{"compound": "wurtzite zinc oxide", "space_group": "P63mc", "system": "oxygen-site nitrogen neighboring an oxygen vacancy defect (NO–VO), charge 0, spin 1/2, about Cs symmetry, nucleus: Zn with 1 N at 1.87 Å and 2 O at 1.96 Å, 3.39 Å from the atom with the most spin", "method": "HSE06", "remark": "this charge is never the stable one", "CQ(⁶⁷Zn) [MHz]": 54.1, "quadrupolar asymmetry parameter ηQ": 0.52, "spin-up minus spin-down electron count in the atom's Voronoi cell [electrons]": 0.078, "PAW-sphere s spin population of the atom [electrons]": -0.004, "PAW-sphere p spin population of the atom [electrons]": 0.012, "d contribution to the site's PAW-sphere spin magnetisation [electrons]": 0.012}
{"compound": "IGZO", "space_group": "P2/m", "system": "oxygen-site phosphorus (PO), Ga and Zn ordered in rows, charge +2, spin 1/2, on the O site with 2 Ga and 2 Zn at a mean 2.03 Å, about C1 symmetry, nucleus: Zn with 3 O at 1.83 to 1.99 Å and 1 P at 2.30 Å, 2.3 Å from the atom with the most spin", "method": "DD-PBE0 on HSE06 geometries", "remark": "this charge is never the stable one", "CQ(⁶⁷Zn) [MHz]": -45.9, "spin-up minus spin-down electron count in the atom's Voronoi cell [electrons]": 0.116}